## reaction Si(CH3)(OCH(CH2N(CH3)2)(CH3))* → SiOCH(CH2N(CH3)2)(CH3)* + CH3* on Ni(111)
RPBE//rev-vdW-DF2 results
remark: not checked against measurements
reaction energy with each species adsorbed separately: 0.37 eV

## Si-rich hydrogenated amorphous silicon nitride (a-SiN:H, 13 at.% H, Si₅₂N₅₆H₁₆ supercell), reaction Si-N + NH3 → Si-NH2 + H-N of one molecule with one Si-N bond, at one 1.75 Å bond picked for a low transition state, with the attacked Si bonded to 3 N and 1 Si, and the leaving N to 1 H and 2 Si at angles of 109° and 123° to the bond
r²SCAN on r²SCAN+rVV10 geometries results
remark: the same calculation in r2SCAN+rVV10 missed its lab check on reaction energies; the glass is a bond-switching model; the attacked bond doesn't fully break
ΔE_r with respect to the isolated gas molecule and the empty glass host (exothermic if < 0): -0.17 eV

## the reaction Ta(NH)F2* → TaNF2* + H* on N-terminated ε-TaN(10-11)
RPBE//rev-vdW-DF2 results
remark: this method puts whole depositions too far uphill
reaction energy with each species adsorbed separately: -0.67 eV

## elementary step W(OH)Cl₄* + * → WOCl₄* + H* on tetragonal WSi₂(112) with Si termination
optB88-vdW//rev-vdW-DF2 results
remark: this method puts whole depositions too far uphill; the surface itself rearranges
reaction energy with each species adsorbed separately: -0.59 eV

## the reaction PF3* → PF2* + F* on Si-terminated PtSi(011) (axes b < a < c)
r²SCAN+rVV10//rev-vdW-DF2 results
remark: not checked against measurements
reaction energy with each species adsorbed separately: -1.45 eV

## the reaction RuO4* → RuO3* + O* on Ru(10-15)
rev-vdW-DF2 results
remark: this method puts whole depositions too far uphill
reaction energy with each species adsorbed separately: -0.93 eV

## the reaction MoO3* → MoO2* + O* on Mo(111)
optB88-vdW//rev-vdW-DF2 results
remark: this method puts whole depositions too far uphill
reaction energy with each species adsorbed separately: 0.38 eV

## conversion of adsorbed MoO₂(NH)Cl₂ to adsorbed MoO₂(HCl)NCl on Mo/N-terminated β-Mo₂N(001)
RPBE//rev-vdW-DF2 results
remark: this method puts whole depositions too far uphill
reaction energy with each species adsorbed separately: 1.17 eV